| Crystal | Symmetry | Case | Method | Result |
|---|---|---|---|---|
| H-phase AlTi2N | - | uniaxial strain ∥ [0001]: +1.6%, transverse dimensions constant | rSCAN | density of states within about 0.2 eV of the Fermi level 0.460 states/eV per atom |
| trigonal La2NBr2 | #164 | - | SG4 | density of states within about 0.2 eV of the Fermi level 0.380 states/eV per atom |
| trigonal Ti2N2Se | #164 | at the lattice parameters of Ti2N2S | PBEsol | density of states within about 0.2 eV of the Fermi level 0.135 states/eV per atom; shear modulus (Hill average) 88.72 GPa; Young's modulus (Hill average) 234.0 GPa; elastic constant C11 320.2 GPa; elastic constant C12 197.2 GPa; elastic constant C13 142.4 GPa |
| Ni3GeTe4 | I-42m | - | r2SCAN | density of states within about 0.2 eV of the Fermi level 0.666 states/eV per atom |